First-principles data

amorphous SiO$_2$ (4.1 OH/nm²), etch step (*O)3Si(OH) + COF2(g) → (*O)3SiF + COF(OH)(g) (COF2 replacing OH), at a site where one Si atom starts bonded to O at 1.59, O at 1.61, O at 1.64, O at 1.65 Å, 1.45 nm² cell; ωB97M-V//r2SCAN+rVV10 with a CCSD(T) cluster correction (remark: r2SCAN+rVV10 missed its lab check on barriers; one patch of a glass that a learned potential made; one site of one small amorphous model; the surface is metastable, as it has a lower form); intrinsic barrier from the adsorbed state: 1.65 eV; TS energy relative to separated reactants: 1.19 eV; activation energy of the reverse reaction, measured from the adsorbed products: 2.28 eV
Si(111), with one H on each top Si atom, etch step (*Si)GeHCl2 + HF(g) + H2O(g) → *SiH + GeHCl2F(g) + H2O(g) (HF breaking the last Ge-Si back bond, with H2O as the proton's relay), 1.15 nm² cell; HSE06-D3(BJ)//r2SCAN+rVV10 with a CCSD(T) cluster correction (remark: r2SCAN+rVV10 missed its lab check on barriers); ΔE‡ relative to the adsorbed reactants: 2.49 eV; barrier height relative to the separated reactants: 1.79 eV; activation energy of the reverse reaction starting from the adsorbed products: 2.11 eV
Si0.5Ge0.5(100)-(2×1), with one Cl on each dimer atom, etch step Cl2(g) → Cl (held as an anion, near the surface but with no covalent bond to it) + Cl (on the site's own Si and its neighbour Ge), with the surface's Si-Ge parted (the first reaction of Cl2 near the Si-Ge back bond of (*Ge)(*GeCl)(*Si)SiCl), 1.22 nm² cell; HSE06-D3(BJ)//r2SCAN+rVV10 (remark: r2SCAN+rVV10 missed its lab check on barriers; another bond may react more easily; one random arrangement of the alloy); intrinsic barrier from the adsorbed state: 0.69 eV; TS energy relative to separated reactants: 0.48 eV; activation energy of the reverse reaction: 0.52 eV; effective barrier, defined as the largest rise from any state to a later state: 0.69 eV